LuGaO<sub>3</sub> (P6<sub>3</sub>/mmc) | DFT-r2SCAN (remark: has imaginary modes) | maximum imaginary frequency in the phonon spectrum (given as negative): -100 cm^-1 | frequency of the highest phonon mode: 719 cm^-1
Mn2ScO5 (Pbam) | r2SCAN+U (remark: has imaginary modes) | maximum imaginary frequency in the phonon spectrum (given as negative): -58 cm^-1 | frequency of the highest phonon mode: 750 cm^-1 | highest LO phonon frequency at Γ: 749 cm^-1
TiSb(PO<sub>4</sub>)<sub>3</sub> (R3c) | DFT-r2SCAN (remark: has imaginary modes) | maximum imaginary frequency in the phonon spectrum (given as negative): -76 cm^-1 | frequency of the highest phonon mode: 1284 cm^-1
Tl<sub>2</sub>WCl<sub>6</sub> (I4/mmm) | r2SCAN+U+rVV10 (remark: has imaginary modes) | maximum imaginary frequency in the phonon spectrum (given as negative): -28 cm^-1 | frequency of the highest phonon mode: 357 cm^-1
Sb<sub>3</sub>O<sub>2</sub>F<sub>5</sub> (P2/c) | r2SCAN+rVV10 (remark: has imaginary modes) | maximum imaginary frequency in the phonon spectrum (given as negative): -16 cm^-1 | frequency of the highest phonon mode: 732 cm^-1
niobium diselenide (P6<sub>3</sub>/mmc) | r2SCAN+rVV10 (remark: has imaginary modes) | maximum imaginary frequency in the phonon spectrum (given as negative): -83 cm^-1 | frequency of the highest phonon mode: 310 cm^-1
CaBPO5 (P3121) | DFT-r2SCAN (remark: has imaginary modes) | maximum imaginary frequency in the phonon spectrum (given as negative): -117 cm^-1 | frequency of the highest phonon mode: 1278 cm^-1 | highest LO phonon frequency at Γ: 1278 cm^-1
InVO<sub>2</sub>(SeO<sub>3</sub>)<sub>2</sub> (Pm) | DFT-r2SCAN (remark: has imaginary modes) | maximum imaginary frequency in the phonon spectrum (given as negative): -71 cm^-1 | frequency of the highest phonon mode: 1070 cm^-1 | highest LO phonon frequency at Γ: 1053 cm^-1